NiSeTe [P2₁3] (at 5 GPa) was studied in hybrid DFT (HSE06), where its theoretical band gap equals 0.00 eV. Within DFT (r2SCAN), La₂Cu₂Au₃ [C2/m] is found to have a volume per atom of 20.9 Å³/atom. Within hybrid DFT (HSE06), Ca₂TiO₄ [I4/mmm] is found to have a theoretical direct band gap of 3.798 eV and a reciprocal of the direction-averaged inverse hole effective mass of 1.317 m_e. In₃GaAs₂Sb₂ [Amm2] (-2% biaxial strain parallel to (010)) was studied in DFT (r2SCAN), where its maximum first-shell bond length around indium equals 2.776 Å and its lattice strain Δd/d_0 of the (010) planes equals 1.394 %. FeRh₂S₄ [P-1] was studied in hybrid DFT (HSE06) (remark: doubtful: the run may have ended in a false, metastable or unconverged electronic or spin state), where its largest local magnetic moment (spin contribution) equals 1.992 μ_B. SnPTe3 [R-3] was studied in rev-vdW-DF2, where its density ρ equals 5.663 g/cc, its average nearest-neighbor distance equals 2.671 Å, its unit-cell edge length a equals 7.154 Å, its unit-cell parameter c equals 21.14 Å and its average of the 6 shortest interatomic distances from the P site equals 2.977 Å. Measurements on SnPTe3 (phase not stated) find a density of 6.18 g/cm³. Within DFT-PBEsol, R-Nb₂O₅ (+0.75% biaxial strain parallel to (100)) is found to have a theoretical band gap of 2.22 eV. As measured, unstrained Nb2O5 (amorphous) has a band gap of 3.4 eV. Within hybrid DFT (HSE06), Y₂Pt₃PdAl₂ [P3m1] (remark: doubtful: it includes the strain energy of another functional's geometry) is found to have an E_f of -1.30 eV per atom.